Calculated properties

r2SCAN with independent particles and vdW-DF-cx's gap, at long wavelengths predicts that RaHgTeS (Cmc21) has a long-wavelength birefringence in the independent-particle approximation of 0.439 and a long-wavelength refractive index (IPA) of 3.01.